First-principles data

According to r2SCAN+rVV10, Rn (P63/mmc) has a hole mass (harmonic mean over directions) of 1.133 m_e. According to HSE06+D3(BJ), C10H10Br6IN2P (C2/m) (remark: doubtful) has a hole mass (harmonic mean over directions) of 1.277 m_e.